First-principles data

[Buckingham (force field)] TiO2-B: energy relative to anatase = 53.23 meV atom⁻¹